Q: What does WC give for rhombohedral silver vanadium fluoride (AgVF$_6$) in R$\bar{3}$?
A: The lowest optical phonon at the zone centre (negative if imaginary) is 57.34 cm⁻¹.